silicon-doped monoclinic Hf0.5Zr0.5O2, S.G. P21/c, 6.25% cation-site doping, 3.12% of O sites vacant and uncompensated (fully relaxed, single Hf15Zr15Si2O62 SQS) was studied in r2SCAN+rVV10 (remark: not checked against measurements), where its Hill bulk modulus equals 194 GPa and its Hill shear modulus equals 89 GPa.
Substitutional tantalum on the silicon site in β-Si3N4 (space group P63/m, #176) (lowest-energy configuration for each charge state) was studied in HSE (remark: not checked against measurements), where its change in formation energy at a hydrostatic volume change of -1.5% (charge +1, Fermi level at the valence band top) equals 223 meV, its change in formation energy at a hydrostatic volume change of +1.5% (charge +1, Fermi level at the valence band top) equals -218 meV, its change in formation energy at -2% biaxial strain in the (001) plane (charge +1, Fermi level at the valence band top) equals 348 meV, its change in formation energy at +2% biaxial strain in the (001) plane (charge +1, Fermi level at the valence band top) equals -399 meV, its change in formation energy at -1% strain under uniaxial stress along [100] in the most favourable orientation (charge +1, Fermi level at the valence band top) equals 20 meV and its change in formation energy at +1% strain under uniaxial stress along [100] in the most favourable orientation (charge +1, Fermi level at the valence band top) equals -98 meV.
Within r2SCAN ΔSCF, As on O's site in monoclinic HfO2 (space group P21/c) (charge +1, on the O site with 3 Hf at 2.04 to 2.14 Å, atom: As with 2 O at 1.98 to 2.49 Å and 3 Hf at 2.50 to 2.61 Å, part of the defect) (remark: such values missed their lab check) is found to have a core-level As 3d binding-energy shift (relative to As on Hf's site at charge +1) of -4.16 eV, an initial-state part of the As 3d shift (relative to As on Hf's site at charge +1) of -4.17 eV and a final-state (screening) part of the As 3d shift (relative to As on Hf's site at charge +1) of 0.01 eV.
Within r2SCAN-D4/SMD//B3LYP-D4, neutral Si–O bond hydrolysis in Si(OH)3–OSiH3 (SiO2 cluster model) in water (extra explicit H2O: 3, medium: pure water, mechanism: associative) (remark: this method missed its lab check) is found to have a Gibbs energy of the reactant complex relative to the separated reactants (25 °C) of 4.7 kJ/mol, a Gibbs energy of the first intermediate relative to the separated reactants (adduct, 25 °C) of 50.5 kJ/mol, a Gibbs energy of the second intermediate relative to the separated reactants (adduct, 25 °C) of 71.5 kJ/mol, a Gibbs energy of the third intermediate relative to the separated reactants (adduct, 25 °C) of 68.8 kJ/mol, a Gibbs energy of the fourth transition state relative to the separated reactants (Si-O breaks, 25 °C) of 72.7 kJ/mol and a Gibbs energy of the product complex relative to the separated reactants (25 °C) of 18.9 kJ/mol.
A vacancy of C next to a vacancy of Si in 4H-SiC (space group P63mc) (4H polytype, charge -3, spin 1/2, on the hexagonal site of C and the quasi-cubic site of Si, about Cs symmetry, nucleus: Si with 3 C at 1.87 to 1.90 Å, with the most spin) was studied in HSE, where its net spin on the atom (in its Voronoi cell) equals 0.396 electrons, its net s spin on the atom (in its PAW sphere) equals 0.048 electrons, its net p spin on the atom (in its PAW sphere) equals 0.150 electrons and its net d spin on the atom (in its PAW sphere) equals 0.001 electrons.
Si2H6(ads) → SiH3SiH2(ads) + H(ads) on Si-terminated tetragonal MoSi2(112) was studied in harmonic transition-state theory on rev-vdW-DF2 (remark: this method missed its lab check on barriers), where its log10 of the forward rate constant in s⁻¹ (200 °C) equals 8.3, its log10 of the forward rate constant in s⁻¹ (300 °C) equals 8.9, its log10 of the forward rate constant in s⁻¹ (400 °C) equals 9.4, its log10 of the backward rate constant in s⁻¹ (300 °C, per site at unit coverages) equals -0.4 and its log10 of the reaction probability per collision from the gas (300 °C) equals -3.1.
the gas-phase dissociative ionization e⁻ + AlMePh → AlMe + Ph⁺ + 2 e⁻ was studied in PBE0-D3(BJ)//ωB97X-D3(BJ) (remark: not checked against measurements), where its thermochemical threshold energy at 0 K equals 10.65 eV.
D019 MoIr3 (cell and coordinates from the r²SCAN meta-GGA) was studied in GGA-PBEsol, where its mean Fermi velocity equals 5.56 ×10⁵ m/s.